At the r2SCAN meta-GGA level, CaIrF5 in C2/c shows a V/N of 15 Å³ per atom.
According to r2SCAN meta-GGA, YZr2Cu in Immm, #71 has a V/N of 22 Å³ per atom.
According to r2SCAN meta-GGA, Ba3Ga(BO3)3 in R-3, #148 has a V/N of 13 Å³ per atom.
At the r2SCAN meta-GGA level, SrYRh2In4 in Amm2, #38 shows a V/N of 23 Å³ per atom.
At the r2SCAN meta-GGA level, Nb10Sn3Ge3 in Fmm2 shows a V/N of 18 Å³ per atom.
According to r2SCAN meta-GGA, BaMnGe2S6 in C2/c, #15 has a V/N of 24 Å³ per atom.
According to r2SCAN+U, Na2CeVF8 in P2/m has a V/N of 13 Å³ per atom.
According to r2SCAN meta-GGA, MgIrIn2 in Cmcm, #63 has a V/N of 20 Å³ per atom.
At the r2SCAN meta-GGA level, Zr5IrZn4 in P4/mmm, #123 shows a V/N of 18 Å³ per atom.
According to r2SCAN meta-GGA, CaMgIn2 in P4/mmm, #123 has a V/N of 25 Å³ per atom.
At the r2SCAN+U level, VOF2 (vanadium(IV) oxyfluoride) in P1, #1 shows a V/N of 12 Å³ per atom.
According to r2SCAN meta-GGA, SrPd5Te2 in Immm, #71 has a V/N of 21 Å³ per atom.